First-principles data

InGaZnO4 with an amorphous structure, O atom (neighbours Ga at 1.87 Å (which has 4 O), Ga at 2.02 Å (5 O), In at 2.27 Å (6 O), In at 2.45 Å (6 O)), sample 4, generated by quenching, no defect introduced, smeared by 1 eV, energy axis anchored to the peak position measured for ZnO by r2SCAN with a full core hole (remark: not checked against measurements; a learned potential made the glass) → O K-edge absorption cross section at the 1st of 2 peaks 1.23 Mb, O K-edge XAS peak cross-section (peak 2 of 2) 0.76 Mb
Si2Cl6 adsorbate on a hydroxylated monoclinic HfO2(-111) surface with terminal and bridging OH coverages of 2.3 and 2.3 per nm², respectively, undissociated, 0.76 molecules/nm² by HSE06-D3//r2SCAN+rVV10 (remark: not checked against measurements; partly dissociated, with a bond stretched by over 18%; at best metastable, as a reacted form is lower in r2SCAN+rVV10) → adsorbate binding energy Eb (more negative = stronger binding) -2.30 eV
W(110) (clean surface), MoF6 adsorbed on a full inhibitor layer of butanethiol (bound by BuSH → C4H9* + S* + ½ H2; 2.7 per nm²), less one molecule per cell,, in-plane cell area 1.48 nm² by r2SCAN+rVV10 (remark: not checked against measurements) → molecular E_ads, negative for exothermic adsorption -3.51 eV
low quartz (silicon dioxide), Ge-B pair (Ge_Si–B_Si), charge 0, spin 1/2, about C1 symmetry, nucleus: Si with 4 O at 1.61 to 1.62 Å, 3.33 Å from the atom with the most spin by DD-PBE0 on HSE06 geometries (remark: the isotropic part lacks core polarization) → ²⁹Si isotropic hyperfine coupling constant 0.07 MHz, A_dip(²⁹Si) (A∥ = A_iso + 2A_dip) -0.39 MHz